Simulation summary

Compound, Symmetry, Method, Result
RbBe2F5, C2, r2SCAN, length of lattice vector a 8.185 Å; lattice parameter b 4.475 Å; c-axis lattice parameter 6.155 Å; ρ 2.934 g/cm3; mean nearest-neighbour distance 1.684 Å; interaxial angle β in the conventional cell 94.74 degrees
Ir2Pd3, C2/m, r2SCAN, length of lattice vector a 4.751 Å; lattice parameter b 2.747 Å; c-axis lattice parameter 11.28 Å; ρ 16.03 g/cm3; mean nearest-neighbour distance 2.705 Å; average distance between Pd and its 12 nearest neighbours 2.756 Å